Within MS2, LiMg6GaO8 (space group P4/mmm) is found to have an electron effective mass m* of 0.42 m_e.
Within GLLB-SC, NaLiTaNbO6 (space group #146) (+1% uniaxial strain along [1-100]) is found to have an electron effective mass m* of 1.29 m_e.
Zn3InScO6 (space group #160) was studied in LDA, where its electron effective mass m* equals 0.24 m_e.
Within TPSS, AlB2N3 (space group Cmcm) (remark: doubtful) is found to have an electron effective mass m* of 0.58 m_e.
MgGeN2 (space group P3m1) (on the lattice of MgSiN2) was studied in PBE, where its electron effective mass m* equals 0.18 m_e.
Within TASK, Al2BN3 (space group P63mc) is found to have an electron effective mass m* of 0.46 m_e.
Within PBE, K3NbO8 (space group #121) is found to have an electron effective mass m* of 2.48 m_e.
Within PBE, SnSiO4 (space group #31) (-1% biaxial strain in the (001) plane) is found to have an electron effective mass m* of 0.29 m_e.
Within LDA, Na2PtH4 (space group #139) is found to have an electron effective mass m* of 0.51 m_e.
Within revPBE, GaInAl2N4 (space group #123) (at 4 GPa) is found to have an electron effective mass m* of 0.28 m_e.
KLiHI (space group P4mm) (+3% biaxial strain in the (100) plane, other dimensions held) was studied in PBE+D3(BJ), where its electron effective mass m* equals 0.61 m_e.
Cd2Cl3Br (space group #187) was studied in PBE, where its electron effective mass m* equals 0.24 m_e.
Within LDA, Ga3B2P5 (space group #160) is found to have an electron effective mass m* of 0.34 m_e.
Within PBE, Y3LuO6 (space group #146) (+3.6% biaxial strain in the (0001) plane, other dimensions held) is found to have an electron effective mass m* of 0.45 m_e.
BaAl2HfO6 (space group P4/mmm) was studied in PBEsol, where its electron effective mass m* equals 0.52 m_e.
Within GFN1-xTB (tight binding), willemite-II Si3N4 (space group I-43d) (+1.12% shear strain between [001] and [110]) (remark: doubtful) is found to have an electron effective mass m* of 0.77 m_e. In the lab, Si3N4 (amorphous) shows an electron mass of 0.5 m_e (film, approximate value).
K4Na4SiGe3As8 (space group C2) was studied in PBE (remark: doubtful: the k-points may have missed a band edge, or a crossing of bands), where its electron effective mass m* equals 0.15 m_e.
W3MoS2Se6 (space group Pm) (+3% uniaxial strain along [010]) was studied in PBE+D3(BJ) (remark: doubtful), where its electron effective mass m* equals 0.52 m_e.
Within PBEsol, Zn2SSe (space group #156) (+3% uniaxial strain along [11-20], other dimensions held) is found to have an electron effective mass m* of 0.12 m_e.
W2Mo2S3Te5 (space group #6) (+1.5% uniaxial strain along [100]) was studied in LDA, where its electron effective mass m* equals 0.65 m_e.
Ti2Si3C5 (space group #160) was studied in PBE (remark: doubtful), where its electron effective mass m* equals 1.00 m_e.
Within LDA, Ba2ZrPbO6 (space group #123) is found to have an electron effective mass m* of 0.20 m_e.
Within PBEsol, GeSi7 (space group #160) is found to have an electron effective mass m* of 0.26 m_e.
SiSn (space group #160) (-2% biaxial strain in the (0001) plane) was studied in SCAN (remark: doubtful), where its electron effective mass m* equals 0.23 m_e.